First-principles data

Formula	Space group	Case	Method	Remark	Lowest q = 0 optical phonon frequency ν_opt (minus sign if imaginary) [cm^-1]
ordered W0.5Mo0.5S1.5Se0.5	-	2D sheet, uniaxially strained in-plane by -1%, normal to a shortest lattice vector	GGA-PBEsol	-	128.1
ZnIn2Se4	P-42m	-	HSE	-	59.32
SrCd2InGe	I4mm	-	PET-OMAD-S (machine-learned potential)	-	39.14
TiSi	Cmmm	[001] axis strained uniaxially by +1%	MACE-MPA-0 (machine-learned potential)	-	147.9
ZrNiPdSi2	I-4m2	-	HSE	-	106.5
SnPSe2	P21/m	-	SevenNet-l3i5 (machine-learned potential)	-	-137.1
C5H5N3O	P-1	6 GPa	MACE-MPA-0+D3(BJ) (machine-learned potential)	-	65.45
Fe2PtNi9	P4/mmm	-	MACE-MPA-0 (machine-learned potential)	-	91.33
Pt5GaAs	P4/mmm	-	PET-OMat-S (machine-learned potential)	-	57.53
Zr3Rh3Al2Ga	Amm2	-	MACE-MPA-0 (machine-learned potential)	-	97.50
Be4RuGe	F-43m	-	GGA-PBEsol	-	187.8
HfTiMoPd	P4mm	-	PET-OMat-S (machine-learned potential)	-	102.6
BaNbB4	P6/mmm	-	PET-OMat-S (machine-learned potential)	-	109.3
Ag7Pb	Fm-3m	-	HSE	-	49.89
ordered Zn0.2Cd0.8Se0.4Te0.6	Cm	-	PET-MAD-S 1.6 (machine-learned potential)	-	29.92
ordered GaTe0.5S0.5	P4/mmm	at the lattice parameters of Al2TeS	GGA-PBEsol	-	-124.5
Ag2CuAl9	C2/m	-	GGA-PBEsol	-	53.41
HgF	I4/mmm	1.5 GPa	PET-OMat-S+D3(BJ) (machine-learned potential)	-	41.58
MnNi7	Im-3m	-	GGA-PBEsol	-	-96.28
CoNi2Li	P4/mmm	-	PET-OMat-S (machine-learned potential)	-	142.9
Mg2Pt2ZnIn	P-4m2	-	HSE	-	71.42
Pd2AuAl	P4/mmm	-	SOGGA	-	96.79
La4ScSbSe2	P2/m	-	GGA-PBEsol	-	-107.3
W5Al2C3	R-3m	-	PET-OMat-S (machine-learned potential)	-	43.95
Y4FeZn3	P4/mmm	-	GGA-PBEsol	-	52.71
Ni4Zn3	I4/mmm	-	r²SCAN	-	71.92
FePtPdCu	F-43m	-	EAM (force field)	-	140.1
GaSeO	P1	-	GGA-PBEsol	doubtful: the k-mesh, or the interpolation on it, may be too coarse	43.26
Pb2HfNbSe6	P4/mmm	-	MACE-MPA-0 (machine-learned potential)	-	-88.45
MgLa2PbO6	R-3	-	MACE-MPA-0 (machine-learned potential)	-	38.21
Ir7Pd2	P-62m	-	GGA-PBEsol	-	82.40
ordered Ta0.25Nb0.75As0.25P0.75	Cm	-	PET-MAD-S 1.6 (machine-learned potential)	-	133.2